Q: What does HSE06 on r2SCAN geometries give for an H atom (of a hydroxyl; nearest O at 0.967 and 2.19 Å; its O has Zn at 2.02 Å (which has 4 O), Zn at 2.11 Å (5 O), Ga at 2.23 Å (4 O)) at interstitial H (charge -1; as a hydroxyl; nearest metals Ga at 2.5 Å, Zn at 2.5 Å, Zn at 2.5 Å, Ga at 3.0 Å and Ga at 3.0 Å) in amorphous Ga-Zn-O with Ga:Zn = 2:1 (remark: such values missed their lab check, which had only other elements; a learned potential made the glass; metals trap two of the electrons; includes a lasting rearrangement of the glass)?
A: The C_Q (e²qQ/h) of ²H is 0.301 MHz and the electric-field-gradient (EFG) asymmetry η is 0.05.